Simulation summary

At the DFT (PBEsol) level, monoclinic Cr₂Rh₃Pt₄ [C2/m] (remark: not the ground state) shows an electronic density of states near the Fermi level (within about 0.2 eV) of 1.207 states/eV per atom, a degree of spin polarisation around EF of 14.13 %, a Hill shear modulus of 141.0 GPa, a polycrystalline Young's modulus (Hill) of 355.8 GPa, a maximum atom-resolved spin moment of 1.785 μ_B and a Poisson's ratio (Voigt–Reuss–Hill average) of 0.262. According to DFT (PBEsol), tetragonal Cu₂PS₄ [I4̄2m] has a lowest optical phonon frequency at Γ (imaginary shown as negative) of 96.96 1/cm. According to DFT (PBEsol), triclinic Cu₃Nb₂O₈ [P1̄] (remark: not the ground state) has a formation energy per atom of -1.67 eV per atom. According to vdW-DF-cx, the (100) facet of tetragonal CaNiSiGe₂ [I4mm] (8.4 Å slab) has an electronic density of states near the Fermi level (within about 0.2 eV) of 0.449 states/eV per atom. At the HSE06 hybrid DFT level, orthorhombic Ti₅Cu [Cmmm] shows a calculated Eg of 0.00 eV. At the SevenNet-l3i5+D3(BJ) (machine-learned potential) level, a neutral Te_Cd center (site 5 of 7) in rhombohedral Cd₇STe₆ [R3m] (relative to the pure elements, supercell of 42 atoms) shows a defect formation energy of 1.44 eV. At the LAK level, MgGa2Se4 [P-42m] shows a formation energy per atom of -0.93 eV per atom. At the HSE06 hybrid DFT level, the (100) surface of Li2HgHF6 [C2/m] (5.6 Å film) shows a calculated Eg of 0.00 eV. According to r2SCAN meta-GGA, orthorhombic V₅Co [Cmmm] has a formation energy per atom of -0.07 eV per atom. At the DFT (PBEsol) level, rhombohedral TaIr₈Al₂₇ [R3m] (far configuration) shows an electronic density of states near the Fermi level (within about 0.4 eV) of 0.207 states/eV per atom and a pair binding energy (negative = bound) of 0.072 eV. At the rVV10 level, an atomically thin sheet of orthorhombic BaSeS [Cmcm] (3 layers thick) shows a cleaving energy of 0.49 J m-2. At the r2SCAN meta-GGA level, the (110) facet of tetragonal RuB [I4₁md] (5.0 Å slab) shows a mean NN distance of 2.079 angstrom, a slab thickness d between the centres of the outermost atoms of 3.814 angstrom and a min. internuclear distance of 2.051 angstrom. According to rVV10, a neutral S vacancy (site 4 of 4) in ZrSSe [P3m1] (36-atom cell) (remark: doubtful: the moment doesn't fit the electron count, so bands are partly filled on this k-mesh) has a net spin magnetic moment per cell of 1.744 μ_B and a maximum atom-resolved spin moment of 0.287 μ_B. At the PET-OMAD-S (machine-learned potential) level, trigonal LuLi₂Ag₃ [P3̄m1] shows a Hill shear modulus of 18.62 GPa, a polycrystalline Young's modulus (Hill) of 50.02 GPa, a highest Γ-point phonon frequency of the simulation cell of 355.0 1/cm, a Poisson's ratio (Voigt–Reuss–Hill average) of 0.343, a vL (polycrystal) of 3.134 km/s and a vt (polycrystal) of 1.531 km/s. According to MACE-MPA-0 (machine-learned potential), tetragonal Sc₅SiS₄ [I4/m] has an elastic modulus C44 of 46.02 GPa, a Poisson's ratio (Voigt–Reuss–Hill average) of 0.214, a vL (polycrystal) of 7.077 km/s, a vt (polycrystal) of 4.268 km/s and a Debye temperature (elastic) of 534.9 K. At the r2SCAN+rVV10 level, a neutral O interstitial in SrRuIrO6 [P312] (27-atom cell) (remark: doubtful) shows a net spin magnetic moment per cell of 3 μ_B and a maximum atom-resolved spin moment of 1.474 μ_B. At the r2SCAN+rVV10 level, V substituting for Ti in TiSiC2 [Pmc21] (1 in 8) shows a substitution energy E_sub of 1.26 eV. At the MS-B86bl level, a neutral Zr_Ti center (site 1 of 2) in rhombohedral ZrTi₄N₂ [R3̄m] (28-atom supercell) shows an electronic density of states near the Fermi level (within about 0.4 eV) of 0.855 states/eV per atom. According to DFT (PBEsol), tetragonal SrCuIn₃ [I4mm] has a mean atomic volume of 24.2 Å³ per atom. At the r2SCAN-L level, a neutral Vac_Ni center (site 1 of 2) in hexagonal HfTaNi₆ [P6̄m2] (relative to the pure elements, supercell of 24 atoms) (remark: doubtful: it includes the strain energy of another functional's geometry) shows a defect formation energy of 1.65 eV. At the HSE06 hybrid DFT level, triclinic Ba₃CaRu₂O₈Cl [P1] (far configuration) shows an electronic density of states near the Fermi level (within about 0.4 eV) of 0.269 states/eV per atom. At the WC level, an In_Al center in hexagonal Ba₃AlN₃ [P6₃/m] (1 of 6 replaced) shows a calculated maximum gap around the Fermi energy of 0.396 eV and a calculated highest occupied to lowest unoccupied eigenvalue gap of 0.396 eV. According to DFT (PBEsol), the (10-10) surface of TaIrAl [P-62m] (12.8 Å film) has an electron work function of 4.61 eV. According to HSE06 hybrid DFT, a neutral Ni-on-Cu antisite (next to 4 Al, 6 Cu and 2 Ni) in NiCu5Al2 [P4/mmm] (32-atom cell) has an electronic density of states near the Fermi level (within about 0.4 eV) of 0.286 states/eV per atom. According to r2SCAN meta-GGA, a Hf_W center (site 2 of 7) in tetragonal Ta₄NbW₁₁ [P4̄m2] (doped with 4.55% hafnium) has an a-axis length of 4.539 angstrom, a c-axis lattice parameter of 12.83 angstrom, a mean dopant–neighbour distance over the 8 closest atoms of 2.818 angstrom and a ΔV_atom/V_atom of 0.729 %. According to DFT (PBEsol), a neutral Ti_Pd center in tetragonal TiPd₄ [I4/m] (30-atom supercell) has an electronic density of states near the Fermi level (within about 0.4 eV) of 0.830 states/eV per atom. At the DFT (PBEsol) level, the (010) facet of orthorhombic SrAuP [Cmc2₁] (11.5 Å slab) shows an electron work function of 3.92 eV. According to vdW-DF2, Ti3Nb2Ru6Al [Pmm2] (remark: doubtful: the average over energy may be far from the value at the Fermi level itself, and can even change the other way) has an electronic density of states near the Fermi level (within about 0.4 eV) of 0.570 states/eV per atom. According to r2SCAN meta-GGA, the (11-20) surface of MgYPt4Al2 [R-3m] (6.4 Å film) has a calculated Eg of 0.00 eV. At the HSE06 hybrid DFT level, the (001) facet of orthorhombic HfPd₈Al₂ [Immm] (18.2 Å slab) (remark: doubtful: it includes the strain energy of another functional's geometry) shows a surface energy per unit area of 1.49 J m-2. According to PET-OMat-S (machine-learned potential), Mg substituting for Ge in ZnGeO3 [Pnma] (1 in 8) has a substitution energy E_sub of 0.59 eV. According to DFT (PBEsol), InSnAu4Sb2Bi4 [Pm] has a formation energy per atom of -0.06 eV per atom.